DFT results

Task: estimate the PET-OMat-S (machine-learned potential) result for B4Ca2NNi4O (Cmmm).
Answer: lowest zone-center optical phonon frequency (negative if imaginary) 157.5 cm^-1

Task: estimate the SevenNet-l3i5 (machine-learned potential) result for CsI4K2Rb (P2/m).
Answer: lowest zone-center optical phonon frequency (negative if imaginary) 17.04 cm^-1